DFT results

| formula | symmetry | functional | mean atomic volume [Å^3/atom] |
|---|---|---|---|
| FLiMgO | Pnma | r²SCAN | 9 |
| CaLaPd2Sb | Imm2 | r²SCAN | 23 |
| PtTa | Pmma | r²SCAN | 16 |
| C4Cl2Sc2Zr3 | P-3m1 | r²SCAN | 15 |